{"formula": "trigonal ordered TiMoSe₀.₅Te₃.₅", "sg": "P3m1, No. 156", "case": "(0001) plane strained biaxially by -0.8%", "xc": "DFT (LDA)", "density of states within about 0.4 eV of the Fermi level [states/eV per atom]": 0.486, "energy relative to the unstrained cell [meV/atom]": 1.393, "mean in-plane stress, positive in tension [GPa]": -1.055}
{"formula": "fcc cobalt metal", "xc": "DFT-PBEsol", "net magnetic moment [μB/atom]": 1.64, "lab value": "saturation moment per atom 1.7 μB (fcc, approximate value)"}
{"formula": "rhombohedral As1 B6 N5", "sg": "R32, No. 155", "case": "under 4.5 GPa pressure", "xc": "GFN1-xTB (tight binding)", "volume [Å³/atom]": 8.8}
{"formula": "tetragonal Co6 Ta1 Ti1", "sg": "P4/mmm, No. 123", "xc": "DFT-PBE", "density of states within about 0.2 eV of the Fermi level [states/eV per atom]": 1.119, "spin polarisation near the Fermi level [%]": -60.51, "largest spin moment on one atom [μB]": 1.099}